With ωB97X-D3(BJ), we obtain for gaseous RuH2(PF3)3 (name: dihydridotris(trifluorophosphine)ruthenium) a widest H–Ru–P angle of 176 degrees, a smallest angle subtended at ruthenium by two bonded phosphorus atoms of 101 degrees and a maximum P-Ru-P angle of 153 degrees.